First-principles data

With DFT-r2SCAN, we obtain for a near-interface V_O–H defect in the o-Hf0.5Zr0.5O2(100)/a-SiO2 stack (1.8 Å into the orthorhombic Hf0.5Zr0.5O2 from interface 1) (remark: one site in one model; shallow levels aren't counted; the passivant doesn't stay bonded at the defect; a nearby site is lower; a lower state of another sort isn't counted; includes a wider rearrangement of the stack; its depth differs with its charge) a thermodynamically stable charge state at EF = E_VBM of orthorhombic Hf0.5Zr0.5O2 of 3 e and a favoured charge state with the Fermi level at the conduction band edge of orthorhombic Hf0.5Zr0.5O2 of -1 e.
Calculations on bulk GaP (F-43m) in which 3.12% of the gallium sites are occupied by carbon (impurity density 7.7×10²⁰ cm⁻³) (periodic array of neutral dopants, at the undoped r2SCAN lattice, no spin-orbit coupling) with DFT-r2SCAN (remark: not checked against measurements) yield an energy shift on doping of the lowest component of the split conduction band minimum of -0.622 eV, a spectral weight (split conduction band edge, lowest level) of 8 %, a change in energy on doping of the second-lowest level arising from the conduction band edge splitting of -0.085 eV, a spectral weight of the second-lowest CBM-derived level of 52 %, a dopant-induced energy shift of the third-lowest level arising from conduction-band-edge splitting of 0.106 eV and a third-lowest split CB-edge level spectral weight of 32 %.
With LAK ΔSCF on r2SCAN geometries, we obtain for an O atom (of a hydroxyl; neighbours Zn at 1.98 Å (which has 4 O), Zn at 2.15 Å (5 O), In at 2.33 Å (6 O); H at 0.983 Å; 0.98 Å from the defect) at interstitial H (charge +1; as a hydroxyl; nearest metals Zn at 2.4 Å, Zn at 2.4 Å, Zn at 2.5 Å, In at 2.8 Å and Ga at 2.8 Å) in amorphous In-Ga-Zn-O (In:Ga:Zn = 1:3:6) (remark: a learned potential made the glass; includes a lasting rearrangement of the glass; without the cell's charged background, about 0.2 eV higher per unit of positive charge) an O 1s core-level binding energy shift relative to the O average in the defect-free film of 1.48 eV.
With TASK, we obtain for interstitial Fe near the interface of SiO2 on Si(001) (model 2) (1.5 Å into the Si from interface 1, bonded to 4 O at charge +2, bonded to 6 Si at charge -2) (remark: one site in one model; shallow levels aren't counted; includes a wider rearrangement of the stack; the defect moves or rebonds away from this site; a charge may be bound only by the small cell; its depth differs with its charge) a preferred charge state for a Fermi level at the Si valence-band edge of 2 e and an equilibrium charge state at EF = EC in Si of 0.00 e.
Calculations on the ligand transfer F* + Al(CH3)3 → CH3* + AlF(CH3)2, which hands CH3 to a top Hf atom (originally bonded to 6 F) on amorphous HfOF2 (1.39 nm² cell) with rev-vdW-DF2//r2SCAN+rVV10 (remark: r2SCAN+rVV10 missed its lab check on barriers; a higher saddle may lie on the way; one site of one small amorphous model; the barrier may be largely the molecule's release from another site) yield an Ea from the adsorbed state of 0.50 eV, an energy of the TS referenced to the separated reactants of -0.63 eV and an activation energy of the reverse reaction, measured from the adsorbed products of 0.85 eV.
With DFT-r2SCAN, we obtain for a free-standing 0.48 nm diameter [100] nanowire of OsAl (space group Pm-3m) (4 atoms per repeat, as Al2Os2) an average change in bond distances from the unrelaxed bulk cut to the optimized geometry of -3.9 % and a maximum internuclear distance across the wire of 2.8 Å.
With DFT-PBEsol, we obtain for randomly placed Zn atoms on Si sites in TiSi2 (space group Fddd) (2.9 per 100 lattice sites, or 4% of the Si sites) an atomic RMSD from ideal lattice sites of 0.04 Å and a greatest principal strain in any simulation cell with respect to the perfect crystal of equal volume, uncertain by ≤2 points of 0.1 %.
Calculations on an O atom (neighbours Ga at 1.84 Å (which has 4 O), Ga at 1.88 Å (5 O), Zn at 1.97 Å (4 O)) in amorphous gallium zinc oxide with an atomic Ga:Zn ratio of 2:1 (defect-free, quenched sample 2, 1 eV broadening, energy scale calibrated to ZnO's measured peak) with r2SCAN with a full core hole (remark: such values missed their lab check; a learned potential made the glass) yield an O K-edge onset energy (σ = 0.25 Mb) of 532.43 eV, a spectral centroid Ec of the oxygen K-edge absorption in the range 528 to 548 eV of 538.72 eV, an O K-edge XANES peak energy (peak 1 of 2) of 534.3 eV and an O K-edge NEXAFS peak energy (2nd peak out of 2) of 544.9 eV.
Calculations on Ta_W in a-Ru46W28N26 (mean over sites) with DFT-r2SCAN (remark: a learned potential made the glass) yield a q_Bader(Ta) of 1.79 e, a Bader volume of Ta of 12.1 Å³, a magnetic moment of Ta of 0 μB and a NN distance around Ta of 2.04 Å.
With DFT-HSE06, we obtain for O interstitial in the interfacial region of Al2O3 on As-terminated (001) In0.5Ga0.5As (8.6 Å into the In0.5Ga0.5As from interface 1, the upper As-terminated (001) face of In0.5Ga0.5As against Al2O3, bonded to 1 As + 1 Ga at charge 0, bonded to 2 Ga + 2 In at charge -2) (remark: one site in one model; one charge is only metastable; its depth differs with its charge; this method missed its lab check; includes rebonding) a mass-weighted atomic displacement on charge capture or emission, ΔQ (0/-2) of 16.8 amu^½ Å.
Calculations on the reaction O-H* + TiCl4 → O-TiCl3* + HCl (first ligand exchange) on hydroxylated m-ZrO2(-111) surface with 2.3 nm⁻² terminal OH, 2.3 nm⁻² bridging OH and 2.3 nm⁻² H2O (1.33 nm² cell) with RPBE//r2SCAN+rVV10 (remark: not checked against measurements; other bonds change too) yield a ΔE from infinitely separated reactants to infinitely separated products of 0.21 eV, a pre-desorption reaction energy E_rxn (vs. separated reactants) of 0.25 eV and a volatile by-product desorption energy of -0.04 eV.
With r2SCAN on r2SCAN+rVV10 geometries, we obtain for a Cl atom (bonded to B; one of 3 alike) of intact adsorbed BCl3 on Si0.5Ge0.5(100), with OH on each dimer's Si and H on its Ge, on alternate sides of the row (coverage 0.82 per nm²) (remark: one random arrangement of the alloy) an atoms-in-molecules (AIM) charge on Cl in the ground state of -0.73 e, an atoms-in-molecules (AIM) charge on Cl with the core vacancy present and its charge counted of 0.00 e, a core-hole-induced increase in the adsorbate's Bader electron count (overestimates CT) of 0.13 and a spread of the Cl 2p3/2 initial-state shifts across like atoms (highest minus lowest) of 0.12 eV.